Simulation summary

With PBEsol+D3(BJ), we obtain for hexagonal GaBNP [P-6m2] a mean atomic volume of 14.3 Å^3/atom.

With PBEsol, we obtain for Pb at the Ag position in cubic Cu₄AgSm [F-43m] (1 in 4) (remark: not the ground state) a M_tot per cell of 23.17 μB and a maximum site-projected spin moment of 5.463 μB.